First-principles data

BaYAuTe$_3$ in P2$_1$/m, No. 11; r²SCAN+rVV10; principal EFG component V$_{zz}$ at the Ba site: 3.20 ×10²¹ V/m²; barium electric field gradient (EFG) asymmetry parameter: 0.66; Ba quadrupolar coupling magnitude: 18.3 MHz; highest Ba NQR frequency: 9.76 MHz; principal EFG component V$_{zz}$ at the Y site: -2.15 ×10²¹ V/m²; yttrium electric field gradient (EFG) asymmetry parameter: 0.51
Sc$_3$IrPd$_2$Sn$_3$ in P$\bar{6}$2m, No. 189; r2SCAN; shortest Ir–Sn bond length: 2.72 angstrom; shortest Pd–Sn bond length: 2.75 angstrom; shortest Sc–Ir bond length: 2.90 angstrom
KAgCeCl$_6$ in P$\bar{3}$1c, No. 163; r²SCAN+rVV10; energy offset between the first and second valence bands: 0.00 eV
Y$_4$InSi$_3$ in Pmm2, No. 25; r2SCAN; principal EFG component V$_{zz}$ at the In site: -8.86 ×10²¹ V/m²; indium electric field gradient (EFG) asymmetry parameter: 0.87; In quadrupolar coupling magnitude: 165 MHz; highest In NQR frequency: 25.8 MHz
LiPdIO6 in P-31c; HSE06; calculated electronic band gap: 3.39 eV
Sc6MgZr in P4/mmm; r2SCAN; plasma frequency ω$_p$: 1.57 eV; RMS Fermi velocity: 1.27 ×10⁵ m/s; ρ·λ: 28.4 ×10⁻¹⁶ Ω m²; minimum plasma frequency: 1.06 eV; plasma frequency along the direction where it is highest: 1.78 eV; resistivity × MFP along the best axis: 22.9 ×10⁻¹⁶ Ω m²
YMg$_4$Cu in Pmma, No. 51; r2SCAN; imaginary part of the dielectric constant due to interband transitions at 3 eV: 7.5; imaginary part of the dielectric constant due to interband transitions at 5 eV: 3.6
Ba$_2$AgAu$_4$In$_3$ in P$\bar{4}$m2, No. 115; r2SCAN; orbital-resolved DOS at E$_F$ for Ba 5d (eV⁻¹ per Ba atom): 0.61; orbital-resolved DOS at E$_F$ for Ag 4d (eV⁻¹ per Ag atom): 0.040; orbital-resolved DOS at E$_F$ for Au 5d (eV⁻¹ per Au atom): 0.083; orbital-resolved DOS at E$_F$ for In 5s (eV⁻¹ per In atom): 0.058; orbital-resolved DOS at E$_F$ for In 5p (eV⁻¹ per In atom): 0.85
NaMgPuCl6 in P-31c; r²SCAN+U; onset of opposite-spin states below the top of the valence band: 1.65 eV; opposite-spin CBM relative to the overall CBM: 1.67 eV
Rb3YU2Se6 in C2/m; r²SCAN+rVV10; m$_e$*[010]: 0.45 m_0; m$_e$* at 9° from a: 0.51 m_0; electron effective mass along a direction 9° from the reciprocal axis c*: 0.71 m_0
Mg$_3$Cu$_2$Al$_7$ in R$\bar{3}$m, No. 166; r2SCAN; atomic volume: 17.1 Å³/atom
NiSiO3 in C2/c; r²SCAN+U; principal EFG component V$_{zz}$ at the Si site: -3.28 ×10²¹ V/m²; silicon electric field gradient (EFG) asymmetry parameter: 0.39
BaSrPd$_2$Al$_4$ in Amm2, No. 38; r2SCAN; Sr quadrupolar coupling magnitude: 53.0 MHz; highest Sr NQR frequency: 8.14 MHz
La$_4$PtAg in F$\bar{4}$3m, No. 216; r2SCAN (remark: metallic, and in good metals electrons carry most of the heat); bulk/shear modulus ratio: 3.60; longitudinal sound velocity: 2.86 km s⁻¹; speed of sound (transverse waves): 1.29 km s⁻¹; mean sound velocity v$_m$: 1.45 km s⁻¹; Debye temp.: 139 K; κ$_{min}$: 0.31 W/(m·K)
Sr3In2Ga3 in Cmcm; r2SCAN; CIE 1976 lightness: 81; a* (CIELAB colour): -2; CIELAB yellow-blue coordinate b*: -2; CIELAB chroma C*: 3
CoNi$_7$ in Fm$\bar{3}$m, No. 225; r2SCAN; real part ε$_1$ of the complex permittivity for 633 nm light: -14; ε$_2$ at 633 nm: 25
Y$_2$PoS$_2$ in P$\bar{3}$m1, No. 164; r²SCAN+rVV10; calculated electronic band gap: 1.66 eV
K$_3$Cu$_2$CoF$_9$ in P4/mmm, No. 123; r²SCAN+U; calculated minimum direct energy gap: 1.67 eV
La$_6$Zn$_5$Si in Cmmm, No. 65; r2SCAN; atomic volume: 26.3 Å³/atom
titanium silver nitride Ti3AgN in Cmcm; r2SCAN; orbital-resolved DOS at E$_F$ for Ti 3d (eV⁻¹ per Ti atom): 1.10; orbital-resolved DOS at E$_F$ for Ag 4d (eV⁻¹ per Ag atom): 0.13; orbital-resolved DOS at E$_F$ for N 2p (eV⁻¹ per N atom): 0.043
MgHgTe$_2$ in P$\bar{4}$m2, No. 115; r²SCAN+rVV10; shear modulus G: 13.0 GPa; elastic modulus (E): 35.2 GPa; Poisson's ratio ν: 0.36; crystal density: 5.86 g/cm³; bulk modulus B: 40.5 GPa; A$_U$: 1.1
Ti$_6$Pd$_7$Al$_{16}$ in Fm$\bar{3}$m, No. 225; r2SCAN; shear modulus G: 75.7 GPa; elastic modulus (E): 192 GPa; Poisson's ratio ν: 0.27; crystal density: 5.42 g/cm³; bulk modulus B: 136 GPa; A$_U$: 0.26
In$_2$Ga$_3$ in R$\bar{3}$m, No. 166; r2SCAN; ħω_p (intraband, unscreened): 8.39 eV; lowest unscreened intraband plasma energy over electric-field directions: 7.72 eV; energy of the lowest-lying plasmon: 12.33 eV; negative of the ratio of the real to the imaginary part of the permittivity at 633 nm: 2.5; opaque-surface solar absorptance α$_{sol}$: 10 %; luminous transmittance T$_{lum}$ for a 10 nm thin film: 10 %
C$_{14}$H$_{11}$NO$_2$ in P$\bar{1}$, No. 2; r²SCAN+rVV10; average atomic basin volume of carbon from Bader analysis: 9.8 Å3; average atomic basin volume of hydrogen from Bader analysis: 6.2 Å3; average atomic basin volume of oxygen from Bader analysis: 18.1 Å3; average atomic basin volume of nitrogen from Bader analysis: 15.2 Å3